[r2SCAN+rVV10//rev-vdW-DF2] SiH₄(ads) → SiH₃(ads) + H(ads) on Ru(101̄5) at a Si precoverage of 5.9 nm⁻², 1.35 nm² cell (remark: the same calculation in rev-vdW-DF2 missed its lab check on clean surfaces' barriers; no saddle was found on the path): energy at the proposed path's maximum minus that of the non-interacting adsorbed products = 1.25 eV, barrier along the proposed path, relative to the gas-phase reactant = -2.25 eV